When a Zn atom (bonded to 4 O; 3.73 Å from the defect) at an O vacancy holding one H (charge -1; as H on metal; the missing O was bonded to 1 In and 3 Zn; nearest metals Zn at 1.8 Å, Zn at 2.0 Å, Zn at 2.2 Å, In at 2.7 Å and Zn at 3.0 Å) in In-Zn-O in the amorphous phase (In:Zn at. ratio 1:5) is calculated with HSE06 on r2SCAN geometries (remark: such values missed their lab check; a learned potential made the glass; it may ionize in a larger cell; metals trap two of the electrons, and in HSE06 such forms are almost never as stable as charge +1; includes a lasting rearrangement of the glass), the quadrupole coupling C_Q of ⁶⁷Zn is -25.2 MHz.
We ran r2SCAN on a Zn atom (bonded to 4 O at 1.96 to 2.02 Å) in Ga-Zn-O in the amorphous phase (Ga:Zn at. ratio 1:5) (sample 7, generated by quenching, no defect introduced) (remark: such values missed their lab check; a learned potential made the glass) and found that its quadrupole coupling C_Q of ⁶⁷Zn is 28.4 MHz and its field-gradient asymmetry η is 0.38.
We ran HSE06 on r2SCAN geometries on a Zn atom (bonded to 4 O at 1.91 to 2.04 Å) in Ga-Zn-O in the amorphous phase (Ga:Zn at. ratio 1:1) (sample 7, generated by quenching, no defect introduced) (remark: such values missed their lab check; a learned potential made the glass) and found that its quadrupole coupling C_Q of ⁶⁷Zn is 21.3 MHz.
When a Zn atom (bonded to 4 O; 2.78 Å from the defect) at interstitial H (charge -1; as a hydroxyl; nearest metals Zn at 2.2 Å, In at 2.4 Å, In at 2.6 Å, Zn at 2.7 Å and Zn at 2.8 Å) in amorphous phase of In-Ga-Zn-O with 2:1:3 cation stoichiometry is calculated with r2SCAN (remark: such values missed their lab check; a learned potential made the glass; it may ionize in a larger cell; metals trap two of the electrons, and in HSE06 such forms are almost never as stable as charge +1), the quadrupole coupling C_Q of ⁶⁷Zn is 26.6 MHz and the field-gradient asymmetry η is 0.14.
We ran LAK on r2SCAN geometries on a Zn atom (bonded to 3 O; to 4 O without the defect; 2.59 Å from the defect) at an O vacancy holding one H (charge +1; as H on metal; the missing O was bonded to 1 Ga and 3 Zn; nearest metals Ga at 1.7 Å, Zn at 2.2 Å, Zn at 2.3 Å, Zn at 2.6 Å and Zn at 3.4 Å) in Ga-Zn-O in the amorphous phase (Ga:Zn at. ratio 1:2) (remark: such values missed their lab check; a learned potential made the glass) and found that its quadrupole coupling C_Q of ⁶⁷Zn is 49.9 MHz.
We ran r2SCAN on a Zn atom (bonded to 4 O; 3.65 Å from the defect) at an O vacancy holding one H (charge -1; as H on metal; the missing O was bonded to 2 Ga and 1 Zn; nearest metals Ga at 1.5 Å, Ga at 1.5 Å, Zn at 2.0 Å, Zn at 3.8 Å and In at 3.8 Å) in amorphous InGaZnO4 (remark: such values missed their lab check; a learned potential made the glass; metals trap two of the electrons, and in HSE06 such forms are almost never as stable as charge +1) and found that its quadrupole coupling C_Q of ⁶⁷Zn is -12.3 MHz and its field-gradient asymmetry η is 0.16.
We ran LAK on r2SCAN geometries on a Zn atom (bonded to 4 O; 3.10 Å from the defect) at interstitial H (charge -1; as H on metal; nearest metals Zn at 1.5 Å, Zn at 1.8 Å, Zn at 2.1 Å, Zn at 2.7 Å and Zn at 3.1 Å) in In-Zn-O in the amorphous phase (In:Zn at. ratio 1:3) (remark: such values missed their lab check; a learned potential made the glass; usually not the lowest form at this charge) and found that its quadrupole coupling C_Q of ⁶⁷Zn is 14.4 MHz.
We ran HSE06 on r2SCAN geometries on a Zn atom (bonded to 4 O; 2.36 Å from the defect) at two interstitial H from a split H2 (charge 0; as one H on metal and a hydroxyl; the metals nearest to either H are Zn at 1.6 Å, Zn at 2.4 Å, Zn at 2.4 Å, Zn at 2.5 Å and In at 2.6 Å) in amorphous In-Zn oxide (In:Zn = 1:2) (remark: such values missed their lab check; a learned potential made the glass) and found that its quadrupole coupling C_Q of ⁶⁷Zn is 18.3 MHz.
We ran LAK on r2SCAN geometries on a Zn atom (bonded to 4 O; to 5 O without the defect; 3.13 Å from the defect) at interstitial H (charge +1; as a hydroxyl; nearest metals Ga at 2.4 Å, Zn at 2.6 Å, Zn at 2.6 Å, Ga at 2.8 Å and Zn at 3.1 Å) in amorphous phase of In-Ga-Zn-O with 1:3:6 cation stoichiometry (remark: such values missed their lab check; a learned potential made the glass) and found that its quadrupole coupling C_Q of ⁶⁷Zn is 15.4 MHz.
We ran r2SCAN on a Zn atom (neighbours O at 1.96, 2.00 and 2.03 Å; H at 1.64 Å; nearest metal Zn at 2.92 Å; 1.64 Å from the defect) at two interstitial H from a split H2 (charge 0; as one H on metal and a hydroxyl; the metals nearest to either H are Zn at 1.6 Å, Zn at 1.7 Å, In at 2.6 Å, Zn at 2.6 Å and In at 2.6 Å) in In-Zn-O in the amorphous phase (In:Zn at. ratio 2:1) (remark: such values missed their lab check; a learned potential made the glass) and found that its quadrupole coupling C_Q of ⁶⁷Zn is -15.5 MHz and its field-gradient asymmetry η is 0.43.
We ran r2SCAN on a Zn atom (neighbours O at 1.83, 1.90 and 1.91 Å; nearest metal Ga at 2.82 Å; 2.56 Å from the defect) at an O vacancy (charge +2; the missing O was bonded to 4 Zn; nearest metals Zn at 2.5 Å, Zn at 2.6 Å, Zn at 2.6 Å, Zn at 2.9 Å and Zn at 3.0 Å) in amorphous phase of In-Ga-Zn-O with 5:1:6 cation stoichiometry (remark: such values missed their lab check; a learned potential made the glass) and found that its quadrupole coupling C_Q of ⁶⁷Zn is 50.9 MHz and its field-gradient asymmetry η is 0.48.